Computed values

formula & space group & system & functional & remark & result \\
\hline
perovskite CaTiO3 with 2 Nb for Ti and 1 Ca vacancy in 8 formula units & - & lowest arrangement found, stress-free, space group P1 & r2SCAN+rVV10 & not checked against measurements & mean calcium–ligand distance 2.463 Å; minimum bond length around Ca 2.295 Å; ECoN(Ca) 7.7; maximum Ca displacement from the ideal position 0.36 Å; mean niobium–ligand distance 1.969 Å; minimum bond length around Nb 1.870 Å \\
unmodified copper (100) & - & ordered monolayer of the alkyne C10H18 (R-C≡CH → RCC* + ½ H2, R = octyl), 3.94 molecules/nm², 1 per cell & optB88-vdW on rev-vdW-DF2 geometries & not checked against measurements & ΔE$_{rxn}$ per molecule (vs uncoated surface + gas, negative if favourable) -1.83 eV \\
Mo(110) (clean surface) & - & surface Mo atom (bonded to H and 10 Mo, and to As of the adsorbate; level with the adsorbate-free surface's top heavy atom) beside reacted AsH3 (split into As (on Mo) and 3 × H (on Mo)), adsorbed at a surface density of 0.89 × 10¹⁴ per cm² & r2SCAN on r2SCAN+rVV10 geometries & other products may be lower & initial-state Bader charge of Mo (no core hole) 0.25 e; Bader charge of Mo with the core hole (hole charge included) -0.22 e \\
the aqueous equilibrium [MoO(OH)3(H2O)] + HF ⇌ [MoOF(OH)2(H2O)2] & - & - & LC-ωPBE-D3(BJ)/SMD//B3LYP-D4 with no outer waters & not checked against measurements, and ωB97M-V/SMD's mean absolute error on binding constants is 8.1 log units & log K at 25 °C 6.0 \\
Ga3≡N• dangling bond near the Al$_2$O$_3$/GaN(0001) interface & - & 1.0 Å into the GaN from interface 2, the N face, (000-1), of GaN against Al2O3, total charge 0, reaction: N• + H2 → N-H + H & LC-ωPBE & one path at one site in one model; the start is hardly a minimum; not checked against measurements & initial-state energy, E$_{IS}$, with the lone neutral dangling bond and H$_2$ in the gas phase as the energy zero 0.54 eV \\
gas-phase ion-pair formation e⁻ + Hf(NMe2)2(OiPr) → Hf(NMe2)(OiPr)⁺ + NMe2⁻ + e⁻ & - & - & r2SCAN-D4//ωB97X-D3(BJ) & not checked against measurements & thermodynamic energy threshold E$_{thr}$ at 0 K 8.97 eV \\
CF4 adsorbed on bare Cu2O(111) & - & coverage 0.81 per nm², intact & r2SCAN+rVV10 & the surface is metastable, as it has a lower form & net atoms-in-molecules (Bader) charge on the adsorbate -0.04 e; adsorption-induced vacuum level shift -0.14 eV \\
α-cristobalite SiO2(101) with 4.9 single silanols per nm² & - & band of the Si-O stretch of O bonded to two Si (mixed with the O-Si stretch of SiH3 bonded to O; one mode per cell) at the reacting site after the step O-H* + SiH3(NiPr2) → O-SiH3* + HNiPr2, 1.6 nm² cell & DFT (PBEsol) & not checked against measurements; the product may have lower forms & infrared intensity per cell for polarization perpendicular to the surface 240 km/mol \\
hydrogen loss from EtCp on Rh(111) (EtCp_ad → cyclo[C(CHCH$_3$)CHCHCHCH]_ad + H_ad) & - & - & optB88-vdW//rev-vdW-DF2 & not checked against measurements & energy of reaction with all species adsorbed separately -0.39 eV \\
gaseous ClO2 & - & name: chlorine dioxide & binary-encounter-Bethe (BEB) theory on Hartree-Fock orbitals with an ωB97M-V threshold & not checked against measurements; its ionization threshold is unsure & 100 eV total electron ionisation (EI) cross-section 5.09 Å²; 200 eV total electron ionisation (EI) cross-section 4.43 Å²; 500 eV total electron ionisation (EI) cross-section 2.78 Å²; 1000 eV total electron ionisation (EI) cross-section 1.73 Å² \\
I⁻ formation from gaseous SiF$_2$I by electron-induced ion-pair dissociation, leaving SiF$_2$⁺ & - & - & ωB97M-V//ωB97X-D3(BJ) & not checked against measurements & thermodynamic energy threshold E$_{thr}$ at 0 K 8.78 eV \\
originally adsorbate-free amorphous InGaZnO$_4$ following an uptake of 12.0 HBr per nm² & - & reaction HBr(g) → HBr(surface, split or whole), 1.16 nm² surface cell & HSE06//r2SCAN+rVV10 & not checked against measurements; a rebuilt layer, which a real surface needn't reach; one patch of a glass that a learned potential made & cumulative average reaction energy up to this coverage, starting from zero -1.42 eV; interval-averaged reaction energy (coverage from 7.7/nm² to the current coverage) -1.08 eV \\
Al1 Hf1 Ni1 & P$\bar{6}$2m, #189 & r2SCAN-relaxed structure & r2SCAN + Boltzmann transport with a constant mean free path & this method missed its lab check; so anisotropic that a polycrystal's value can lie far from the mean & apparent carrier concentration from the magnitude of the mean Hall coefficient at 295 K 0.177 ×10²² cm⁻³ \\
gaseous TaHCl4 & - & - & PBE0-D3(BJ) & - & dipole moment 0.45 D; highest occupied molecular orbital (HOMO) energy -8.66 eV; calculated HOMO–LUMO gap 5.42 eV; zero point energy 33.9 kJ mol⁻¹; S⦵(298 K) 381 J/(mol K); calculated harmonic wavenumber of the strongest IR absorption band 383 cm⁻¹ \\
a-Si$_3$N$_4$ surface bearing 4.3 NH$_2$ groups and 4.3 NH groups per nm² & - & hexanethiol adsorbed, 1.16 nm² supercell & ωB97M-V//r2SCAN+rVV10 & not checked against measurements; one patch of a glass that a learned potential made; the slab has a lower form & adsorption energy for molecular (undissociated) adsorption, negative if favorable -0.90 eV \\
Si2 Ti1 & Fddd, #70 & Zn hopping between interstitial positions, c > b > a & DFT (r2SCAN) & not checked against measurements & migration energy along [110] 0.54 eV; 3D migration barrier 0.91 eV; transition-state solution energy of Zn, highest saddle, vs. elemental bulk Zn 3.24 eV \\
Au2 Ga2 In1 & P6$_3$/mmc, #194 & - & r2SCAN + Boltzmann transport & this method missed its lab check & electrical resistivity due to phonon scattering at 673 K, current along a 21.9 μΩ cm; phonon-limited electrical resistivity along c at 673 K 49.1 μΩ cm; orientationally averaged phonon-limited resistivity at 673 K 26.9 μΩ cm \\
H-terminated Si(110) (one H per surface Si atom) & - & etch step (*Si)SiF3 + H2O(g) → *SiH + SiF3(OH)(g) (H2O breaking the last Si-Si back bond; once the site has reacted with 2 HF), 1.25 nm² surface cell & r2SCAN+rVV10 & may include the relief of strain in an etched pit & length of the new silicon–hydrogen bond in the reaction product 1.49 Å \\
V_O + H near the interface of a-Al$_2$O$_3$ on a-In$_3$GaZn$_2$O$_8$ & - & 0.6 Å into the a-In$_3$GaZn$_2$O$_8$ from interface 2 & HISS & one site in one model; a lower structure may be missing; the passivant doesn't stay bonded at the defect; not checked against measurements & ΔE$_{pass}$ relative to H$_2$ molecules, E$_F$ at mid-gap of a-In$_3$GaZn$_2$O$_8$ (negative = exothermic) -1.48 eV \\
P21/c Hf$_{0.5}$Zr$_{0.5}$O$_2$ co-doped with 6.25% Y and 6.25% Ga on the cation sublattice, charge-compensated by vacancies on 3.12% of O sites & - & zero stress, one Hf$_{14}$Zr$_{14}$Y$_2$Ga$_2$O$_{62}$ special quasirandom structure (SQS) & hybrid DFT (HSE06) & not checked against measurements & mean electronic dielectric constant 4.26 \\
gas-phase dissociation Cu(acac)(SMe2) → Cu(acac) + Me2S & - & acac: acetylacetonato & r2SCAN-D4//ωB97X-D3(BJ) & not checked against measurements & bond dissociation energy D_0 1.57 eV \\
bixbyite In$_2$O$_3$ & Ia$\bar{3}$, #206 & substitutional Mn on the In site, charge +1, spin 3/2, on the In site with 6 O at a mean 2.18 Å, about S6 symmetry, nucleus: In with 6 O at 2.12 to 2.28 Å, 3.31 Å from the atom with the most spin, mean of 6 alike & DD-PBE0 on HSE06 geometries & the isotropic part lacks core polarization & isotropic part of the ¹¹⁵In hyperfine interaction 31.9 MHz; ¹¹⁵In anisotropic HF coupling A$_{aniso}$ (A∥ = A$_{iso}$ + 2A_aniso) 1.53 MHz \\
cubic Sc$_2$O$_3$ & Ia$\bar{3}$, #206 & F–H defect pair (F$_{\mathrm{O}}$–H$_{\mathrm{i}}$), charge 0, atom: F with 4 Sc at 2.16 to 2.47 Å and 5 O at 2.68 to 2.76 Å, part of the defect & r2SCAN ΔSCF & such values missed their lab check, which had only other elements & F 1s core-level binding energy shift relative to substitutional F on the O site in charge state +1 -0.51 eV; initial-state component of the F 1s XPS chemical shift, referenced to fluorine substituting for oxygen in the +1 charge state -0.49 eV; final-state component of the F 1s CLS (vs. F_O with q = +1) -0.02 eV \\
In-Ga-Zn oxide (amorphous, 2:1:2 metal atomic ratio) & - & O atom (bonded to 1 In, 1 Ga and 2 Zn; to 1 Ga and 2 Zn without the defect; 2.64 Å from the defect) at interstitial H (charge -1; as H on metal; nearest metals Zn at 1.8 Å, In at 1.8 Å, Zn at 3.0 Å, Ga at 3.0 Å and In at 3.0 Å) & DFT (r2SCAN) & not checked against measurements; a learned potential made the glass; usually not the lowest form at this charge; includes a lasting rearrangement of the glass; without the cell's charged background, about 0.2 eV higher per unit of positive charge; with the core hole its sign may differ & initial-state ΔBE(O 1s) vs. the O mean in the defect-free film -0.21 eV; O 1s binding energy shift in the initial-state approximation, relative to the same atom without the defect 0.18 eV \\
O diffusion in bulk hcp Ru & - & - & DFT (PBEsol) & the same calculation in r2SCAN missed its lab check & migration barrier of the interstitial O 1.04 eV \\
extra cobalt atom in amorphous hydrogenated silicon carbide (a-SiC:H) with H content of 42% & - & defect charge -1, energetically preferred site of each cell, arithmetic mean over cells & DFT (r2SCAN) & the glass is a bond-switching model & M$_{tot}$ 0 Bohr magnetons \\
intermediate in the gas-phase ligand metathesis WF6 + AlCl3 → WClF5 + AlCl2F & - & spin singlet, original and newly formed bonds coexisting & ωB97X-D3(BJ) & - & entropy with respect to the infinitely separated reactants (298 K, 1 bar) -154.2 J/(mol K); total Hirshfeld charge of the reactant 1 fragment 0.04 e \\
InAs (space group F-43m) doped with 6.6×10²⁰ cm⁻³ C occupying 3.7% of the As sublattice & - & regular array of uncharged dopant atoms, r2SCAN+rVV10-optimized cell of the undoped host, spin-orbit effects omitted & HSE06 on r2SCAN geometries & not checked against measurements & Fermi level position below the valence band maximum of the undoped host at the same hole concentration with a jellium background 0.218 eV \\
a 6-atom Pd cluster on bare monoclinic HfO2(-111) & - & lowest form found, unreacted with the surface & HSE06+D3(BJ)//r2SCAN+rVV10 & the same calculation in r2SCAN+rVV10 missed its lab check; rests on an intact structure that is metastable against reacting with the surface & per-atom dissociation energy of the supported cluster into isolated adatoms 0.56 eV; average energy per atom needed to remove all atoms of the cluster from the surface to vacuum as free atoms 2.48 eV; ΔE of fission into supported clusters of size 4 and 2 1.34 eV \\
amorphous In-Ga oxide (In:Ga = 1:5) & - & O atom (bonded to 4 Ga at 1.87 to 2.09 Å), defect-free, quenched sample 2 & r2SCAN with semicore states & such values missed their lab check; a learned potential made the glass & ¹⁷O C_Q 2.36 MHz \\
bare W(110) slab & - & reaction MoOCl4 → MoOCl3* + Cl* at a full inhibitor layer of butylphosphonic acid (bound by BuPO3H2 → PC4H10O3* + ½ H2; 5.4 per nm²), less one molecule per cell,, 1.48 nm² supercell & r2SCAN+rVV10 & the inhibitors move aside, over an unknown barrier; the reference layer relaxed to a lower form & Mo–Cl distance between the reacting atoms in the transition state 3.22 Å; Mo–W distance between the reacting atoms in the transition state 3.25 Å; Cl–W distance between the reacting atoms in the transition state 4.90 Å \\
isolated system of one neutral helium atom and one neutral sodium atom & - & lowest-energy state found, with respect to the isolated atoms & scalar-relativistic ωB97M-V & not checked against measurements & E$_{int}$ at R = 0.6 Å 55.85 eV; E$_{int}$ at R = 0.7 Å 37.55 eV; E$_{int}$ at R = 0.8 Å 24.66 eV; E$_{int}$ at R = 0.9 Å 16.01 eV; E$_{int}$ at R = 1 Å 10.37 eV; E$_{int}$ at R = 1.1 Å 6.730 eV \\